Simulation summary

[r2SCAN] KY(TeO₃)₂ (Pnma, No. 62): E_form = -2.0 eV/atom
[optB86b-vdW] MgPtI₆ (P3̄1m, No. 162): E_form = -0.4 eV/atom